Computed values

## silicon dioxide (SiO2) (No. 180), -0.75% (10-10) biaxial strain
GGA-PBEsol results
energy relative to the unstrained cell: 1.039 meV/atom
mean in-plane stress, positive in tension: -1.530 GPa

## Sn2Ge2Se5S3, isolated sheet, both in-plane lattice constants changed by -2.4%
PET-MAD-S 1.6 (machine-learned potential) results
energy relative to the unstrained cell: 14.39 meV/atom
mean in-plane stress, positive in tension: -2.589 N/m

## ordered Zr0.5Ti0.5Ge (No. 38), -1% (001) biaxial strain
PET-MAD-S 1.6 (machine-learned potential) results
energy relative to the unstrained cell: 2.786 meV/atom
mean in-plane stress, positive in tension: -2.576 GPa

## ordered Ge0.5Si2.5N4 (No. 6), +1% (010) biaxial strain
PET-OMat-S (machine-learned potential) results
energy relative to the unstrained cell: 3.458 meV/atom
mean in-plane stress, positive in tension: 4.947 GPa

## AlGaO3 (No. 148), (0001) biaxial strain, ε∥ = +1.6%, ε⊥ = 0
PBEsol+D3 results
energy relative to the unstrained cell: 8.277 meV/atom
mean in-plane stress, positive in tension: 8.716 GPa

## C15 Ni2Sc, (001) biaxial strain, ε∥ = +1%, ε⊥ = 0
PET-OMAD-S (machine-learned potential) results
energy relative to the unstrained cell: 2.603 meV/atom
mean in-plane stress, positive in tension: 3.089 GPa

## TaTiSiGe (No. 25), ε = +2% along [010], all other strain components zero
PET-OMat-S (machine-learned potential) results
energy relative to the unstrained cell: 4.854 meV/atom
uniaxial stress, positive in tension: 4.657 GPa

## Bi3SbTe6 (R3m), -0.5% biaxial strain in the (001) plane
PBE+D3(BJ) results
energy relative to the unstrained cell: 0.377 meV/atom
mean in-plane stress, positive in tension: -0.344 GPa

## zirconium digermanide (ZrGe2) (No. 63), uniaxially strained by +2.4% along [100]
MACE-MPA-0 (machine-learned potential) results
energy relative to the unstrained cell: 5.953 meV/atom
uniaxial stress, positive in tension: 4.252 GPa

## NaCl-type magnesium telluride, +1.5% (001) biaxial strain
GGA-PBE results
energy relative to the unstrained cell: 3.704 meV/atom
mean in-plane stress, positive in tension: 1.387 GPa

## In3PAs2 (No. 25), +1% (001) biaxial strain
MACE-MPA-0 (machine-learned potential) results
energy relative to the unstrained cell: 1.095 meV/atom
mean in-plane stress, positive in tension: 0.610 GPa

## FeZr6Te2 (No. 189), uniaxially strained by -1.5% along [1-100]
PET-OMat-S (machine-learned potential) results
energy relative to the unstrained cell: 1.402 meV/atom
uniaxial stress, positive in tension: -1.437 GPa

## SnMg2SiN4 (No. 82), +2% (001) biaxial strain
GGA-PBEsol results
energy relative to the unstrained cell: 3.932 meV/atom
mean in-plane stress, positive in tension: 2.608 GPa

## ordered Hf0.25Ti0.75N (No. 65), +2% (001) biaxial strain
GFN1-xTB (tight binding) results
energy relative to the unstrained cell: 9.842 meV/atom
mean in-plane stress, positive in tension: 7.592 GPa

## rhombohedral elemental antimony (No. 166), (0001) biaxial strain, ε∥ = +1%, ε⊥ = 0
PET-MAD-S 1.6 (machine-learned potential) results
energy relative to the unstrained cell: 1.988 meV/atom
mean in-plane stress, positive in tension: 0.999 GPa

## Sr2InSbN4 (C2/m), +0.75% biaxial strain in the (001) plane
GGA-PBE results
energy relative to the unstrained cell: 1.003 meV/atom
mean in-plane stress, positive in tension: 1.516 GPa